First-principles data

Calculations on the (10-10) surface of NiAs-type NiTe (P63/mmc) (6.9 Å film) with PBEsol yield a vacuum work function of 4.56 eV. Calculations on a (010)-oriented surface of NiSi (nickel monosilicide) (Pmmn) (film 11.4 angstroms in thickness) with LDA yield a vacuum work function of 5.16 eV. In experiments on NiSi (Pnma), the work function is 4.7 eV. With PBEsol, we obtain for a (010)-oriented surface of ordered NiGe0.5Si0.5 (P21/m) (film 8.4 angstroms in thickness) a vacuum work function of 4.75 eV. With vdW-DF-cx, we obtain for a (010)-oriented surface of TaTi (Cmmm) (film 9.3 angstroms in thickness) a vacuum work function of 4.76 eV. With PBE, we obtain for a (100)-oriented surface of alpha-zirconium monosilicide (film 3.5 angstroms in thickness) a vacuum work function of 3.04 eV. Calculations on a sheet of HfVS4 (P2/m) (1 layer) with LDA yield a vacuum work function of 5.97 eV. Calculations on a (100)-oriented surface of Sn8PdPt (C222) (film 9.8 angstroms in thickness) with PBE yield a vacuum work function of 4.25 eV. With PBE, we obtain for a freestanding sheet of ordered SnS1.25Te0.5Se0.25 (remark: doubtful) a vacuum work function of 5.08 eV. With PBE, we obtain for a (100)-oriented surface of ordered Zr0.5Ti0.5Ge0.5Si1.5 (C2) (film 4.4 angstroms in thickness) a vacuum work function of 4.02 eV. With LDA, we obtain for the (100) surface of CaPd2Ge2 (I4/mmm) (8.5 Å film) a vacuum work function of 4.32 eV. Calculations on a (100)-oriented surface of VNb2N3 (Pmn21) (film 4.4 angstroms in thickness) with RPBE yield a vacuum work function of 3.71 eV. Calculations on the (100) surface of Ti5NbN6 (C2/m) (6.4 Å film) with PBEsol yield a vacuum work function of 3.03 eV. Calculations on the (100) surface of W2Mo3 (C2/m) (12.9 Å film) with r²SCAN yield a vacuum work function of 4.11 eV. With PBEsol, we obtain for a (110)-oriented surface of ordered Hf0.5Zr0.5N (P4/mmm) (film 6.9 angstroms in thickness) a vacuum work function of 2.34 eV. With r²SCAN, we obtain for the (10-10) surface of In (P63/mmc) (11.4 Å film) a vacuum work function of 3.93 eV. Experiment gives In (I4/mmm) a work function of 4 eV. With PBEsol, we obtain for a (110)-oriented surface of CoPtFe2 (Pmmm) (film 4.2 angstroms in thickness) a vacuum work function of 4.92 eV.